DFT results

Crystal  Case  Method  Remark  Result
Ni2SnTe2  2D sheet, two layers, turned 180°, Te over Te  HSE06+D3(BJ)  -  mean density of states in a window of roughly ±0.2 eV centred on EF 0.431 states/eV per atom
Mn2SSe2  sheet, two layers, turned 180°, Se over Se  rVV10  -  mean density of states in a window of roughly ±0.2 eV centred on EF 0.507 states/eV per atom; near-EF spin polarization 27.65 %; max. atomic spin moment ms 3.709 Bohr magnetons; interlayer binding energy of the bilayer 0.349 J/m2
InSb2Se  2D sheet, two layers, turned 180°, Sb over Se  optB86b-vdW  -  mean density of states in a window of roughly ±0.2 eV centred on EF 0.418 states/eV per atom
HfBiTe  2D sheet, two layers, turned 180°, Te over Hf  HSE06+D3(BJ)  -  mean density of states in a window of roughly ±0.2 eV centred on EF 0.358 states/eV per atom
NiTe (nickel(II) telluride)  2D sheet  HSE06+D3(BJ)  -  mean density of states in a window of roughly ±0.2 eV centred on EF 0.645 states/eV per atom
Ni3GeTe2  2D sheet, two layers, turned 180°, Te over Ge  HSE06+D3(BJ)  -  mean density of states in a window of roughly ±0.2 eV centred on EF 0.383 states/eV per atom
Ti2PSe2  sheet, two layers, parallel, Se over Ti  LDA  -  mean density of states in a window of roughly ±0.2 eV centred on EF 0.412 states/eV per atom
InSb2Te4  2D sheet  LDA  doubtful  mean density of states in a window of roughly ±0.2 eV centred on EF 0.532 states/eV per atom